First-principles data

Within LAK on r2SCAN geometries, an O atom (bonded to 1 In, 1 Ga and 1 Zn at 1.79 to 2.09 Å) in a-In–Ga–Zn–O with cation ratio In:Ga:Zn = 1:4:1 (undefected host, quenched structure no. 5) (remark: such values missed their lab check; a learned potential made the glass) is found to have a ¹⁷O quadrupolar coupling constant C_Q of 3.41 MHz. Within HSE06 on r2SCAN geometries, an O atom (bonded to 3 In; 2.81 Å from the defect) at an O vacancy holding one H (charge +1; as H on metal; the missing O was bonded to 3 In and 1 Zn; nearest metals In at 2.0 Å, Zn at 2.0 Å, In at 2.3 Å, In at 2.4 Å and Ga at 3.2 Å) in a-In–Ga–Zn–O with cation ratio In:Ga:Zn = 2:1:1 (remark: such values missed their lab check; a learned potential made the glass) is found to have a ¹⁷O quadrupolar coupling constant C_Q of 5.38 MHz. An O atom (bonded to 3 In and 2 Zn; 3.99 Å from the defect) at interstitial H (charge +1; as a hydroxyl; nearest metals Zn at 2.5 Å, In at 2.6 Å, In at 2.6 Å, In at 2.7 Å and In at 3.1 Å) in amorphous In-Zn oxide (In:Zn = 1:1) was studied in HSE06 on r2SCAN geometries (remark: such values missed their lab check; a learned potential made the glass; includes a lasting rearrangement of the glass), where its ¹⁷O quadrupolar coupling constant C_Q equals 1.21 MHz. Within r2SCAN with semicore states, an O atom (bonded to 1 In and 3 Zn at 1.90 to 2.17 Å) in a-In–Ga–Zn–O with cation ratio In:Ga:Zn = 1:1:2 (undefected host, quenched structure no. 8) (remark: such values missed their lab check; a learned potential made the glass) is found to have a ¹⁷O quadrupolar coupling constant C_Q of -0.79 MHz.